Calculated properties

crystal & symmetry & system & theory & remark & surface energy [J/m2] \\
\hline
Y$_4$Ga$_2$O(100) surface & I4/mmm, #139 & 6.7 Å film & r2SCAN & - & 1.17 \\
Ir(0001) surface & P6$_3$/mmc, #194 & 15.5 Å film & PBEsol & - & 2.74 \\
LaCN2F & P21/m & (110) surface, 12.6 Å film & PBEsol & - & 0.51 \\
SrCuInSe3 & P21/m & (010) surface, 6.1 Å film & HSE06 & - & 0.52 \\
TiNb$_2$Ru$_3$(11$\bar{2}$0) surface & P$\bar{3}$m1, #164 & 8.8 Å film & rev-vdW-DF2 & doubtful: it includes the strain energy of another functional's geometry & 2.28 \\
MoSi2-type Au$_2$Al(100) surface & I4/mmm, #139 & 6.7 Å film & EAM (force field) & - & 1.08 \\
Sr2GdO4 & Pbam & (100) surface, 6.1 Å film & r2SCAN & - & 1.32 \\
Ga$_2$SSe$_2$(010) surface & Cm, #8 & 9.4 Å film & PBEsol & - & 0.42 \\
TiPt(110) surface & P4/mmm, #123 & 13.8 Å film & MEAM (force field) & - & 2.87 \\
Sc$_4$PtIn$_3$(110) surface & P4/mmm, #123 & 6.8 Å film & HSE06 & doubtful: it includes the strain energy of another functional's geometry & 1.06 \\
RbCrI$_3$(100) surface & C2/m, #12 & 20.4 Å film & HSE12 & doubtful: it includes the strain energy of another functional's geometry & 0.07 \\
SrGe$_2$(11$\bar{2}$0) surface & R$\bar{3}$m, #166 & 8.2 Å film & r2SCAN & - & 0.73 \\